Calculated properties

* (CH₃)₃CN adlayer on the Al-terminated Al₃Ta (110) facet, A = 1.4 nm²: RPBE//rev-vdW-DF2 (remark: not checked against measurements; the surface itself rearranges; may be far too high, as forms that rebuild the surface were set aside) mean formation energy per adsorbate (5.0 per nm², against CH4(g), NH3(g) and H2(g)) 5.51 eV
* H-capped (001) face of germanium with 2×1 periodicity, band of the bend of H bonded to two Ge (mixed with the bend of GeH bonded to two Ge; the higher in wavenumber of 2 such; one mode per cell) at the reacting site after the step H* + H* → H2(g) (with both atoms from the first of two neighbouring top atoms that aren't dimerised (GeH-H and GeH-H); each site atom also has an outer H), simulation cell of 2.6 nm²: r²SCAN+rVV10 (remark: not checked against measurements; this method's intensities are noisy on Si and Ge, and weak ones by twofold or more; the product may have lower forms) infrared intensity (per cell, field normal to the surface) 2.1 km/mol
* tetragonal (P42/nmc) Hf0.5Zr0.5O2 with Lu on 12.5% of the cation sites and Ta on 12.5% of the cation sites, stress-free, one quasi-random Hf12Zr12Lu4Ta4O64 cell: DFT (PBEsol) (remark: not checked against measurements) mean optical permittivity 5.34
* Mg on Ti's site in amorphous TiN, mean over sites: DFT (r2SCAN) (remark: not checked against measurements; a learned potential made the glass) substitution energy (against bulk Mg and bulk Ti) 1.32 eV